[ωB97X-D3(BJ)] homogeneous gas reaction in which RuOF4 and TiCl4 swap ligands to yield RuOClF3 and TiCl3F: length of the newly formed Ru–Cl bond in the first product = 2.20 Å, Ru-Cl Mayer BO (bond formed, product 1) = 1.06, partial atomic charge (Hirshfeld) on Ru in product 1 = 0.91 e, Ti-F bond length in the second product (bond formed by the reaction) = 1.73 Å, MBO of the newly formed Ti–F bond in product 2 = 1.03, Hirshfeld partial charge q(Ti) in the second product = 0.52 e
[ωB97X-D3(BJ)] encounter complex in the gas-phase protolytic reaction of Ru(OH)Cl(CO)3 with H2O yielding Ru(OH)2(CO)3 and HCl, singlet: length of the Ru–Cl bond that is cleaved in the reaction = 2.37 Å, ruthenium-chlorine bond order from Mayer analysis for the bond that the reaction breaks = 0.85, length of the H–O bond that is cleaved in the reaction = 0.97 Å, hydrogen-oxygen bond order from Mayer analysis for the bond that the reaction breaks = 0.94, ruthenium–oxygen distance for the bond that the reaction forms = 2.16 Å, ruthenium-oxygen bond order from Mayer analysis for the bond that the reaction forms = 0.44
[ωB97X-D3(BJ)] homogeneous gas reaction in which RuCl4 and AlI3 swap ligands to yield RuCl3I and AlClI2 (remark: a ground state's spin is unsure): first reactant's reacting Ru–Cl bond length = 2.16 Å, MBO of the reacting Ru–Cl bond in reactant 1 = 1.10, Hirshfeld atomic charge on ruthenium in reactant 1 = 0.51 e